[r2SCAN] (11-20) rhombohedral AlBSb₂ surface (space group R3m), 6.0 Å thick film: electronic DOS in a window of about ±0.2 eV centered on the Fermi energy = 0.185 states/eV per atom
[PBEsol] (100) TiAl3-type TaGa₃ surface, 3.8 Å thick film: work function Φ = 4.0 eV
[CHGNet 0.3.0 (machine-learned potential)] (0001) hexagonal Co₃Ir surface (space group P6₃/mmc), 6.2 Å thick film: γ_surf = 1.5 J/m²
[PET-OMAD-S (machine-learned potential)] monoclinic Y₃Sc₄N₇ (space group C2/m): formation energy from the elements = -2.0 eV atom⁻¹